Simulation summary

Calculations on Pd4BiP (space group Cm) with DFT-LDA yield a D(E) averaged from about 0.4 eV below to about 0.4 eV above EF of 0.389 states/eV per atom. Calculations on the (010) surface of Ga4AlP3Sb2 (space group Cm) (4.0 Å film) with DFT-LDA yield an electron affinity (EA) of 3.85 eV. With r²SCAN+SOC, we obtain for Ag_Au in LaAuCu4 (space group F-43m) (1/4 substitution) (remark: doubtful: it includes the strain energy of another functional's geometry) an energy of substitution of 0.70 eV. With MVS, we obtain for Pb7Se6Te (space group C2/m) an orientationally averaged effective hole mass (harmonic average) of 0.135 m₀. With HSEsol+SOC, we obtain for a (010) slab of Zr3Pt3ZnAl2 (space group Amm2) (12.2-Å-thick slab) a D(E) averaged from about 0.2 eV below to about 0.2 eV above EF of 0.454 states/eV per atom. Calculations on a slab cut parallel to the (101) plane of Ti3Mo2Zn (≈9-Å-thick layer, film plane {310} in the underlying cubic frame) with vdW-DF-cx yield a D(E) averaged from about 0.2 eV below to about 0.2 eV above EF of 1.084 states/eV per atom. Calculations on CdGeO3 perovskite with r²SCAN yield a calculated largest Eg near the Fermi energy of 1.919 eV and a calculated energy gap between occupied and unoccupied states of 1.919 eV. With GGA-PBEsol, we obtain for a (11-20) slab of Cd3Hg2SeTe4 (space group R3m) (4.5-Å-thick slab) an ionization potential of 5.27 eV. Calculations on Ti4O5 (space group I4/m) with HSE yield a D(E) averaged from about 0.4 eV below to about 0.4 eV above EF of 0.312 states/eV per atom. With r²SCAN, we obtain for Pb_Cd (site 1 of 3) in Cd4S3Se (space group Pmn2_1) (1/16 substitution) a calculated largest Eg near the Fermi energy of 1.280 eV and a calculated energy gap between occupied and unoccupied states of 1.280 eV. With SCAN, we obtain for V_Bi^× in Sc2BiTe (space group R-3m) (calculated in a cell of 28 atoms) a D(E) averaged from about 0.4 eV below to about 0.4 eV above EF of 0.626 states/eV per atom. Calculations on V_Rh^× in CaRhN (space group P4_2/mmc) (vs. pure elements, 24 atoms/cell) with MACE-MPA-0 (machine-learned potential) yield a defect formation energy of 1.22 eV. With r²SCAN+D3(BJ), we obtain for H_i^× in Nb2Te (space group P4/nmm) (24-site supercell, μ_Te at the Te-rich limit) a defect formation energy of -0.33 eV. Calculations on the (010) surface of NbCoB2 (space group Pnma) (6.3 Å film) with r²SCAN+rVV10 yield a vacuum work function of 4.57 eV. With AM05, we obtain for La_i^× in La5Zn2Sn (space group I4/mcm) (vs. pure elements, 32 atoms/cell) (remark: doubtful: it includes the strain energy of another functional's geometry) a defect formation energy of 0.58 eV. Calculations on a (001) film of RbTiSe2 (about 8 Å thick (on the ordered crystal's own axes), with S for the outermost Se) with HSE yield a total magnetic moment per atom of 0.25 Bohr magnetons per atom.